Calculated properties

monoclinic ZrO2 (P21/c), Mg on Zr's site, net spin 2 μB at charge +2 and 1 μB at charge +1 by HISS (remark: the same atoms are lower as another defect; such values missed their lab check) => vertical emission energy for radiative electron capture at charge state +2 3.91 eV
β-trisilicon tetranitride, carbon substitutional on nitrogen adjacent to a nitrogen-site vacancy (C_{N}–V_{N}), 3-fold Si-coordinated N site (mean distance 1.74 Å) and 3-fold Si-coordinated N site (mean distance 1.74 Å), total magnetic moment 1 μB for q = -1 and 0 μB for q = -2, metastable configuration for q = -1 by HSE06 (remark: the pair isn't bound at some charges; such energies were too low in their lab check) => vertical emission energy for radiative electron capture at charge state -1 1.28 eV, vertical absorption energy for exciting an electron from the defect at charge -2 to the conduction band 3.16 eV, vertical photoluminescence energy for hole capture at charge -2 2.61 eV, vertical optical ionization energy, hole to the valence band, initial charge state -1 4.49 eV
zinc-blende gallium monoarsenide, gallium-site vacancy adjacent to interstitial hydrogen (V_{Ga}–H_{i}), M_tot = 2 μ_B at q = 0, M_tot = 1 μ_B at q = -1 by HSE06 (remark: the spin is unsure; such energies were too low in their lab check) => vertical emission energy for radiative electron capture at charge state 0 1.03 eV, vertical optical ionization energy, hole to the valence band, initial charge state 0 0.32 eV
sphalerite-type cadmium(II) telluride, nickel substitutional on cadmium (Ni_{Cd}), M_tot = 2 μ_B at q = 0, M_tot = 1 μ_B at q = -1 by DD-r2SCAN (remark: such values missed their lab check) => vertical emission energy for radiative electron capture at charge state 0 0.23 eV, vertical absorption energy for exciting an electron from the defect at charge -1 to the conduction band 0.57 eV, vertical photoluminescence energy for hole capture at charge -1 1.23 eV, vertical optical ionization energy, hole to the valence band, initial charge state 0 1.57 eV
quartz (silicon(IV) oxide) (P3221), carbon substitutional on oxygen adjacent to an oxygen-site vacancy (C_{O}–V_{O}), M_tot = 0 μ_B at q = +2, M_tot = 1 μ_B at q = +1 by HSE06 (remark: an unsure charge correction; such energies were too low in their lab check) => vertical emission energy for radiative electron capture at charge state +2 5.43 eV, vertical optical ionization energy, hole to the valence band, initial charge state +2 2.40 eV
2H-aluminium nitride, carbon substitutional on nitrogen adjacent to an aluminum-site vacancy (C_{N}–V_{Al}), M_tot = 0 μ_B at q = +2, M_tot = 1 μ_B at q = +1 by r2SCAN (remark: it has rearranged away from the named sites; the same atoms are lower as another defect; one charge is never the lowest (negative U); an unsure charge correction; such energies were too low in their lab check) => vertical emission energy for radiative electron capture at charge state +2 1.65 eV, vertical absorption energy for exciting an electron from the defect at charge +1 to the conduction band 3.84 eV, vertical photoluminescence energy for hole capture at charge +1 1.06 eV, vertical optical ionization energy, hole to the valence band, initial charge state +2 3.26 eV
3C-SiC (F-43m), Cr on Si's site, net spin 1 μB at charge +1 and 2 μB at charge 0 by r2SCAN (remark: such energies were too low in their lab check) => vertical emission energy for radiative electron capture at charge state +1 1.35 eV, vertical optical ionization energy, hole to the valence band, initial charge state +1 0.37 eV
α-aluminum(III) oxide, platinum substitutional on aluminum (Pt_{Al}), M_tot = 0 μ_B at q = +1, M_tot = 1 μ_B at q = 0 by DD-r2SCAN (remark: such values missed their lab check) => vertical emission energy for radiative electron capture at charge state +1 3.43 eV, vertical absorption energy for exciting an electron from the defect at charge 0 to the conduction band 6.94 eV, vertical photoluminescence energy for hole capture at charge 0 3.21 eV, vertical optical ionization energy, hole to the valence band, initial charge state +1 6.72 eV
c-elemental silicon, substitutional zinc impurity adjacent to interstitial carbon (Zn_{Si}–C_{i}), spin state with total moment 0 μB for defect charge 0 and 1 μB for defect charge -1, metastable form of the defect at charge 0 by r2SCAN (remark: the same atoms are lower as another defect; such energies were too low in their lab check) => vertical emission energy for radiative electron capture at charge state 0 0.35 eV, vertical absorption energy for exciting an electron from the defect at charge -1 to the conduction band 0.46 eV, vertical photoluminescence energy for hole capture at charge -1 0.31 eV, vertical optical ionization energy, hole to the valence band, initial charge state 0 0.42 eV
monoclinic hafnium(IV) oxide, aluminum substitutional on hafnium adjacent to an oxygen-site vacancy (Al_{Hf}–V_{O}), 3-coordinate O site, mean O–Hf bond length 2.08 Å, spin-only moments 1 μB (charge 0) and 0 μB (charge -1), charge -1 in a higher-lying local minimum by r2SCAN (remark: the host also self-traps holes; such energies were too low in their lab check) => vertical photoluminescence energy for hole capture at charge -1 3.07 eV
tetragonal strontium titanium trioxide (I4/mcm), cobalt substitutional on titanium (Co_{Ti}), spin state with total moment 1 μB for defect charge 0 and 2 μB for defect charge -1, metastable form of the defect at charge -1 by HISS (remark: the spin is unsure; a lower electronic state was found; depends on the cell's size; may include a distortion of the host itself; such values missed their lab check) => vertical emission energy for radiative electron capture at charge state 0 1.32 eV, vertical absorption energy for exciting an electron from the defect at charge -1 to the conduction band 3.97 eV, vertical photoluminescence energy for hole capture at charge -1 0.09 eV, vertical optical ionization energy, hole to the valence band, initial charge state 0 2.74 eV
rutile titanium(IV) oxide (P42/mnm), chromium substitutional on titanium (Cr_{Ti}), M_tot = 0 μ_B at q = +2, M_tot = 1 μ_B at q = +1 by HSE06 (remark: a lower electronic state was found; depends on the cell's size; such energies were too low in their lab check) => vertical emission energy for radiative electron capture at charge state +2 1.82 eV
zircon (ZrSiO4), interstitial hydrogen (H_{i}), spin state with total moment 1 μB for defect charge 0 and 0 μB for defect charge -1, metastable form of the defect at charge 0 by HISS (remark: one charge is never the lowest (negative U); such values missed their lab check) => vertical emission energy for radiative electron capture at charge state 0 0.58 eV, vertical absorption energy for exciting an electron from the defect at charge -1 to the conduction band 5.58 eV, vertical photoluminescence energy for hole capture at charge -1 1.83 eV, vertical optical ionization energy, hole to the valence band, initial charge state 0 6.83 eV
indium gallium zinc oxide (InGaZnO4) (P2/m), tin substitutional on gallium adjacent to a zinc-on-gallium antisite (Sn_{Ga}–Zn_{Ga}), cation-ordered structure, total magnetic moment 1 μB for q = +1 and 0 μB for q = 0 by HSE06 (remark: such energies were too low in their lab check) => vertical emission energy for radiative electron capture at charge state +1 1.70 eV, vertical optical ionization energy, hole to the valence band, initial charge state +1 1.32 eV
bixbyite diindium trioxide (Ia-3), cobalt substitutional on indium (Co_{In}), 6-coordinate In site, mean In–O bond length 2.18 Å, spin-only moments 1 μB (charge +1) and 2 μB (charge 0), charge 0 in a higher-lying local minimum by HSE06 (remark: a lower electronic state was found; such energies were too low in their lab check) => vertical emission energy for radiative electron capture at charge state +1 0.37 eV, vertical absorption energy for exciting an electron from the defect at charge 0 to the conduction band 2.35 eV
rutile tin(IV) oxide, calcium substitutional on tin (Ca_{Sn}), M_tot = 3 μ_B at q = +1, M_tot = 2 μ_B at q = 0 by r2SCAN (remark: the spin is unsure; a lower electronic state was found; one charge would lose its carrier to a band; such energies were too low in their lab check) => vertical emission energy for radiative electron capture at charge state +1 1.69 eV, vertical optical ionization energy, hole to the valence band, initial charge state +1 0.09 eV
cubic gallium monophosphide, iridium substitutional on gallium (Ir_{Ga}), spin state with total moment 0 μB for defect charge 0 and 1 μB for defect charge -1, metastable form of the defect at charge -1 by HISS (remark: the spin is unsure; such values missed their lab check) => vertical emission energy for radiative electron capture at charge state 0 0.97 eV, vertical absorption energy for exciting an electron from the defect at charge -1 to the conduction band 1.33 eV, vertical photoluminescence energy for hole capture at charge -1 1.21 eV, vertical optical ionization energy, hole to the valence band, initial charge state 0 1.57 eV
α-germanium, substitutional nitrogen impurity adjacent to a substitutional tin impurity (N_{Ge}–Sn_{Ge}), M_tot = 1 μ_B at q = 0, M_tot = 0 μ_B at q = -1 by r2SCAN (remark: such energies were too low in their lab check) => vertical emission energy for radiative electron capture at charge state 0 0.09 eV, vertical optical ionization energy, hole to the valence band, initial charge state 0 0.35 eV
zinc-blende ZnS (F-43m), S on Zn's site, net spin 0 μB at charge +2 and 1 μB at charge +1 by HISS (remark: the spin is unsure; a lower electronic state was found; such values missed their lab check) => vertical emission energy for radiative electron capture at charge state +2 1.87 eV, vertical optical ionization energy, hole to the valence band, initial charge state +2 2.05 eV
zinc-blende Si0.5Ge0.5 (F-43m), gold substitutional on silicon (Au_{Si}), ordered alloy, total magnetic moment 0 μB for q = -1 and 1 μB for q = -2 by DD-r2SCAN (remark: the spin is unsure; the same atoms are lower as another defect; such values missed their lab check) => vertical emission energy for radiative electron capture at charge state -1 0.06 eV, vertical absorption energy for exciting an electron from the defect at charge -2 to the conduction band 0.25 eV, vertical photoluminescence energy for hole capture at charge -2 0.85 eV, vertical optical ionization energy, hole to the valence band, initial charge state -1 1.04 eV
bixbyite yttrium sesquioxide, cobalt substitutional on yttrium (Co_{Y}), 6-fold O-coordinated Y site, mean distance 2.28 Å, total magnetic moment 4 μB for q = 0 and 3 μB for q = -1 by HISS (remark: the host also self-traps holes; such values missed their lab check) => vertical photoluminescence energy for hole capture at charge -1 1.06 eV, vertical optical ionization energy, hole to the valence band, initial charge state 0 3.64 eV
ordered Hf0.5Zr0.5O2 (Pc), carbon substitutional on oxygen adjacent to interstitial hydrogen (C_{O}–H_{i}), O site, 2 Hf + 2 Zr neighbours at a mean 2.19 Å, net moment 1 μB at charge -2 and 0 μB at charge -3, metastable form at charge -2 by r2SCAN (remark: one charge is never the lowest (negative U); the host also self-traps holes; such energies were too low in their lab check) => vertical photoluminescence energy for hole capture at charge -3 1.36 eV, vertical optical ionization energy, hole to the valence band, initial charge state -2 3.16 eV
diamond (carbon), beryllium-vacancy complex (Be_{C}–V_{C}), M_tot = 1 μ_B at q = -1, M_tot = 2 μ_B at q = -2 by DD-r2SCAN (remark: such values missed their lab check) => vertical emission energy for radiative electron capture at charge state -1 2.70 eV, vertical absorption energy for exciting an electron from the defect at charge -2 to the conduction band 2.99 eV, vertical photoluminescence energy for hole capture at charge -2 2.60 eV, vertical optical ionization energy, hole to the valence band, initial charge state -1 2.88 eV
cubic BAs (F-43m), Sb on B's site, net spin 0 μB at charge +2 and 1 μB at charge +1 by HISS (remark: such values missed their lab check) => vertical emission energy for radiative electron capture at charge state +2 0.72 eV, vertical absorption energy for exciting an electron from the defect at charge +1 to the conduction band 0.90 eV, vertical photoluminescence energy for hole capture at charge +1 1.25 eV, vertical optical ionization energy, hole to the valence band, initial charge state +2 1.43 eV
wurtzite GaN (P63mc), Be on Ga's site next to Mg on Ga's site, net spin 1 μB at charge +1 and 0 μB at charge 0 by DD-r2SCAN (remark: one charge is never the lowest (negative U); the spin is unsure; such values missed their lab check) => vertical emission energy for radiative electron capture at charge state +1 1.81 eV, vertical optical ionization energy, hole to the valence band, initial charge state +1 1.88 eV
MgO (Fm-3m), vacancy of Mg, net spin 3 μB at charge +1 and 2 μB at charge 0 by HSE06 (remark: such energies were too low in their lab check) => vertical emission energy for radiative electron capture at charge state +1 5.24 eV, vertical optical ionization energy, hole to the valence band, initial charge state +1 1.30 eV
hexagonal La2O3 (P-3m1), Si on La's site, net spin 1 μB at charge 0 and 0 μB at charge -1, in a metastable form at charge 0 by r2SCAN (remark: one charge is never the lowest (negative U); the host also self-traps holes; such energies were too low in their lab check) => vertical photoluminescence energy for hole capture at charge -1 1.67 eV, vertical optical ionization energy, hole to the valence band, initial charge state 0 4.15 eV
zinc-blende InP (F-43m), Re on In's site, net spin 2 μB at charge +2 and 1 μB at charge +1 by DD-r2SCAN (remark: such values missed their lab check) => vertical emission energy for radiative electron capture at charge state +2 1.08 eV, vertical absorption energy for exciting an electron from the defect at charge +1 to the conduction band 1.30 eV, vertical photoluminescence energy for hole capture at charge +1 0.18 eV, vertical optical ionization energy, hole to the valence band, initial charge state +2 0.39 eV
beta-gallium sesquioxide, carbon substitutional on oxygen adjacent to interstitial hydrogen (C_{O}–H_{i}), 3-fold Ga-coordinated O site, mean distance 1.91 Å, total magnetic moment 1 μB for q = 0 and 0 μB for q = -1 by DD-r2SCAN (remark: one charge is never the lowest (negative U); the host also self-traps holes; such values missed their lab check) => vertical photoluminescence energy for hole capture at charge -1 2.08 eV, vertical optical ionization energy, hole to the valence band, initial charge state 0 4.50 eV
quartz-type germanium(IV) oxide, hafnium substitutional on germanium (Hf_{Ge}), M_tot = 1 μ_B at q = +1, M_tot = 0 μ_B at q = 0 by HISS (remark: such values missed their lab check) => vertical emission energy for radiative electron capture at charge state +1 4.49 eV, vertical optical ionization energy, hole to the valence band, initial charge state +1 2.42 eV
zincite (zinc monoxide), ruthenium substitutional on zinc (Ru_{Zn}), M_tot = 1 μ_B at q = +3, M_tot = 0 μ_B at q = +2 by r2SCAN (remark: one charge would lose its carrier to a band; such energies were too low in their lab check) => vertical emission energy for radiative electron capture at charge state +3 0.89 eV, vertical optical ionization energy, hole to the valence band, initial charge state +3 0.37 eV
zinc-blende boron nitride, manganese substitutional on boron (Mn_{B}), M_tot = 4 μ_B at q = 0, M_tot = 5 μ_B at q = -1 by HISS (remark: such values missed their lab check) => vertical emission energy for radiative electron capture at charge state 0 2.89 eV, vertical absorption energy for exciting an electron from the defect at charge -1 to the conduction band 4.14 eV, vertical photoluminescence energy for hole capture at charge -1 2.51 eV, vertical optical ionization energy, hole to the valence band, initial charge state 0 3.76 eV